## a free-standing (001) film of 6 cation layers cut from monoclinic (P21/c) ZrO2, 2×1 cell, bare, doped with 2 Dy for Zr and 1 O vacancy per 54 Å² cell, dopants in the second cation layer
r2SCAN+rVV10 results
remark: not checked against measurements; includes a lasting rearrangement of the host
solution energy per Dy, taking up bixbyite Dy2O3 and giving off monoclinic ZrO2: -0.066 eV per Dy
E_vac offset change vs. undoped film (dopant-side face − far face): -0.56 eV